Computed values

CaMgTl2Cl6 (space group R-3) was studied in DFT (LDA), where its calculated energy band gap equals 3.97 eV.
InRhF6 (space group R-3) was studied in r²SCAN0, where its calculated energy band gap equals 5.36 eV.
Within DFT-HSE06, Nb3Mn2Pd (space group P4/mmm) is found to have a calculated energy band gap of 0.00 eV.
Cs2ZnF5 (space group P4/mmm) (-1% biaxial strain in the (001) plane) was studied in DFT-r2SCAN, where its calculated energy band gap equals 0.00 eV.
KAgO2 (space group C2/c) (+1.5% biaxial strain in the (001) plane) was studied in DFT-HSE06, where its calculated energy band gap equals 2.88 eV.
VCl2 (space group C2/m) was studied in HISS, where its calculated energy band gap equals 5.43 eV.
AlSb (space group F-43m) was studied in TASK, where its calculated energy band gap equals 2.11 eV. In the lab, it shows a band gap of 1.6 eV (sphalerite, 298 K).
Within HISS+SOC, Pt2CuLi (space group Pmmm) is found to have a calculated energy band gap of 0.00 eV.